K₆SBr₂Cl₂ [C2/m]; r2SCAN+rVV10 shifted to the HSE06 gap; photon energy hν at the 1 per micron onset of direct absorption: 2.93 eV; computed excess of the optical onset over the energy gap: 0.09 eV; photon energy hν at the 10 per micron onset of direct absorption: 3.61 eV; 589 nm absorption coefficient due to k-conserving transitions: 0.00 per μm; ideal solar cell efficiency for a 0.5 μm thick absorber with direct absorption only: 5.2 %
Sr₄GeSe₅ [I4]; r2SCAN+rVV10 shifted to the HSE06 gap; photon energy hν at the 1 per micron onset of direct absorption: 3.30 eV; computed excess of the optical onset over the energy gap: 0.25 eV; photon energy hν at the 10 per micron onset of direct absorption: 3.33 eV; 589 nm absorption coefficient due to k-conserving transitions: 0.00 per μm; ideal solar cell efficiency for a 0.5 μm thick absorber with direct absorption only: 2.1 %
C₁₀H₂₀Cl₂N₄Pd [P2₁/c]; r2SCAN+rVV10 shifted to the HSE06 gap; photon energy hν at the 1 per micron onset of direct absorption: 4.21 eV; computed excess of the optical onset over the energy gap: 0.65 eV; photon energy hν at the 10 per micron onset of direct absorption: 5.32 eV; 589 nm absorption coefficient due to k-conserving transitions: 0.00 per μm; ideal solar cell efficiency for a 0.5 μm thick absorber with direct absorption only: 0.1 %
RbCrSn₂Cl₈ [P1̄]; r2SCAN+U+rVV10 shifted to the HSE06 gap; photon energy hν at the 1 per micron onset of direct absorption: 3.22 eV; computed excess of the optical onset over the energy gap: 0.32 eV; photon energy hν at the 10 per micron onset of direct absorption: 4.51 eV; 589 nm absorption coefficient due to k-conserving transitions: 0.00 per μm; ideal solar cell efficiency for a 0.5 μm thick absorber with direct absorption only: 1.8 %
Cs2CeCl8 [C2/m]; r2SCAN+rVV10 shifted to the HSE06 gap; photon energy hν at the 1 per micron onset of direct absorption: 3.32 eV; computed excess of the optical onset over the energy gap: 0.14 eV; photon energy hν at the 10 per micron onset of direct absorption: 3.71 eV; 589 nm absorption coefficient due to k-conserving transitions: 0.00 per μm; ideal solar cell efficiency for a 0.5 μm thick absorber with direct absorption only: 2.1 %
RbCaTiCl₆ [C2/c]; r2SCAN+U+rVV10 shifted to the HSE06 gap; photon energy hν at the 1 per micron onset of direct absorption: 2.94 eV; computed excess of the optical onset over the energy gap: 0.13 eV; photon energy hν at the 10 per micron onset of direct absorption: 4.84 eV; 589 nm absorption coefficient due to k-conserving transitions: 0.00 per μm; ideal solar cell efficiency for a 0.5 μm thick absorber with direct absorption only: 1.1 %
CsTlWS₄ [P2₁/m]; r2SCAN+rVV10 shifted to the HSE06 gap; photon energy hν at the 1 per micron onset of direct absorption: 2.87 eV; computed excess of the optical onset over the energy gap: 0.13 eV; photon energy hν at the 10 per micron onset of direct absorption: 3.12 eV; 589 nm absorption coefficient due to k-conserving transitions: 0.00 per μm; ideal solar cell efficiency for a 0.5 μm thick absorber with direct absorption only: 5.8 %
Cs2RbMnF6 [I4/m]; r2SCAN+U shifted to the HSE06 gap; photon energy hν at the 1 per micron onset of direct absorption: 6.07 eV; computed excess of the optical onset over the energy gap: 2.53 eV; photon energy hν at the 10 per micron onset of direct absorption: 7.00 eV; 589 nm absorption coefficient due to k-conserving transitions: 0.00 per μm; ideal solar cell efficiency for a 0.5 μm thick absorber with direct absorption only: 0.3 %